Simulation summary

At the DFT (r2SCAN) level, interstitially incorporated Ru in amorphous MgSiO3 (defect charge 0, ensemble average over cells) (remark: a learned potential made the glass) shows a Bader charge of Ru (at the transition state of migration) of 0.00 e, a net spin moment (at the transition state of migration) of 2 μB, a distance from Ru to its nearest atom (at the transition state of migration) of 2.09 Å and a strain energy of the glass (at the transition state of migration) of 2.54 eV. At the DFT (PBEsol) level, the band of the antisymmetric Si-O stretch of O bonded to two Si (one mode per cell) at the reacting site after the step O-H* + SiMe3(OEt) → O-SiMe3* + EtOH on amorphous SiO2 surface with 4.1 OH groups per nm² (cell covering 1.5 square nanometres) (remark: not checked against measurements; one small patch, and a learned potential made the glass; the product may have lower forms) shows an infrared intensity (per cell, field normal to the surface) of 160 km/mol. According to r2SCAN on HSE06 geometries, N substituting for O in bixbyite In2O3 (charge +3, spin 1, about C1 symmetry, nucleus: O with 4 In at 2.06 to 2.30 Å, 3.22 Å from the atom with the most spin) has a quadrupole coupling eQVzz/h of ¹⁷O of -1.57 MHz and a net spin on the atom (in its Voronoi cell) of 0.025 electrons. At the B2GP-PLYP-D3(BJ)//ωB97X-D3(BJ) level, gas-phase CH2ClBr fragmenting into CH2Cl and atomic bromine (remark: not checked against measurements) shows a bond dissociation energy at 0 K of 2.63 eV.